Simulation summary

Calculations on Ti substituting for Al (site 3 of 5) in InAl5Sb6 (Pm) (1 in 10) with SOGGA11 yield a total spin magnetic moment of the cell of 1 μB and a highest spin moment of any atom of 0.803 μB.